First-principles data

| Compound | Space group | Functional | Electron phonon coupling lambda | Three lowest branches share of lambda [%] | Superconducting temperature [K] | Superconducting temperature anisotropic [K] | Sommerfeld coefficient with phonon enhancement [mJ/(K² mol of formula units)] | States of both spins at Fermi level [per eV per atom] |
|---|---|---|---|---|---|---|---|---|
| HfY3N4 | Cmmm | PBEsol with spin–orbit coupling | 0.32 | 12 | 0.00 | 0.16 | 3.7 | 0.15 |
| SnZnBa | P6_3/mmc | r²SCAN | 0.13 | 28 | 0.00 | 0.00 | 1.3 | 0.16 |
| Pd2B | Pnnm | r²SCAN | 0.33 | 51 | 0.00 | 0.00 | 2.5 | 0.27 |
| RhNbTa4 | Cmmm | PBEsol with spin–orbit coupling | 0.26 | 20 | 0.00 | 0.00 | 9.3 | 0.52 |